DFT results

We ran PBEsol on a neutral V-on-Rh antisite (site 3 of 3) in V3Rh5 in Amm2 (32-atom cell) and found that its density of electronic states g(E) within roughly 0.4 eV on either side of the Fermi level is 1.072 states/eV per atom.
When As substituting for Pt in PtIn2 in Fm-3m (1 in 8) is calculated with HSE06, the density of electronic states g(E) within roughly 0.4 eV on either side of the Fermi level is 0.273 states/eV per atom.
We ran OFR2 on Sb substituting for Bi (5-fold site) in triclinic BaRhPdBi$_2$ in No. 2 (sublattice concentration 1/12) and found that its density of electronic states g(E) within roughly 0.4 eV on either side of the Fermi level is 0.607 states/eV per atom.
When Sc substituting for Ca in rhombohedral SrCa$_2$Mg$_9$ in No. 166 (sublattice concentration 1/8) is calculated with PBEsol, the density of electronic states g(E) within roughly 0.4 eV on either side of the Fermi level is 0.651 states/eV per atom.
We ran HSE06 on a neutral Sr vacancy in tetragonal Sr$_2$Zn$_7$In in No. 115 (30-atom supercell) and found that its density of electronic states g(E) within roughly 0.4 eV on either side of the Fermi level is 0.410 states/eV per atom.
We ran HSE06 on Fe substituting for Co (11-fold site) in hexagonal CaCo$_6$As$_4$ in No. 187 (sublattice concentration 1/18) and found that its density of electronic states g(E) within roughly 0.4 eV on either side of the Fermi level is 0.218 states/eV per atom, its spin polarisation of the electronic states near the Fermi level is 33.63 %, its total spin magnetic moment of the cell is 27.08 μ_B and its max. atomic spin moment m$_s$ is 2.899 μ_B.
When Mg substituting for Sc in Sc2Mn3Al in R-3m (1 in 8) is calculated with r²SCAN, the density of electronic states g(E) within roughly 0.4 eV on either side of the Fermi level is 0.843 states/eV per atom.
We ran r²SCAN on cubic TiMo$_2$Mn in No. 216 and found that its density of electronic states g(E) within roughly 0.4 eV on either side of the Fermi level is 0.698 states/eV per atom.
We ran r²SCAN on monoclinic AgSbSeS$_2$ in No. 8 and found that its density of electronic states g(E) within roughly 0.4 eV on either side of the Fermi level is 0.402 states/eV per atom and its alloy formation enthalpy from the C2/m parent compounds AgSbSe$_3$ and AgSbS$_3$ is 6.807 meV atom⁻¹.
We ran TASK on In substituting for Ga (next to 4 N) in trigonal Ga$_2$AlN$_2$P in No. 156 (sublattice concentration 1/8) and found that its density of electronic states g(E) within roughly 0.4 eV on either side of the Fermi level is 0.043 states/eV per atom.
We ran r2SCAN+rVV10 on Co substituting for Rh in IrRh3 in Pm-3m (1 in 24) and found that its density of electronic states g(E) within roughly 0.4 eV on either side of the Fermi level is 1.190 states/eV per atom, its spin polarisation of the electronic states near the Fermi level is -0.34 %, its total spin magnetic moment of the cell is 2.038 μ_B and its max. atomic spin moment m$_s$ is 2.110 μ_B.
When monoclinic Ru$_4$Ir$_3$RhCo$_6$ in No. 6 is calculated with PBEsol, the density of electronic states g(E) within roughly 0.4 eV on either side of the Fermi level is 1.216 states/eV per atom, the spin polarisation of the electronic states near the Fermi level is -20.59 %, the max. atomic spin moment m$_s$ is 1.798 μ_B and the alloy formation enthalpy from the R3m parent compounds Ru$_2$Rh$_2$Co$_3$ and Ru$_2$Ir$_2$Co$_3$ is -1.872 meV atom⁻¹.
We ran BEEF-vdW on Y4Rh3Au in P4/mmm and found that its density of electronic states g(E) within roughly 0.4 eV on either side of the Fermi level is 0.573 states/eV per atom.
When a neutral Al vacancy (14-fold site) in tetragonal ScFe$_4$Al$_8$ in No. 139 (26-atom supercell) is calculated with LDA, the density of electronic states g(E) within roughly 0.4 eV on either side of the Fermi level is 0.690 states/eV per atom, the spin polarisation of the electronic states near the Fermi level is -25.84 %, the total spin magnetic moment of the cell is 10.08 μ_B and the max. atomic spin moment m$_s$ is 1.405 μ_B.
We ran r²SCAN on a neutral Pt vacancy in trigonal Mg$_3$Y$_3$Pt$_2$Al in No. 157 (54-atom supercell) and found that its density of electronic states g(E) within roughly 0.4 eV on either side of the Fermi level is 0.658 states/eV per atom.
When a neutral C interstitial in Hf5Ti2C7 in P-1 (42-atom cell) is calculated with r2SCAN+SOC, the density of electronic states g(E) within roughly 0.4 eV on either side of the Fermi level is 0.149 states/eV per atom.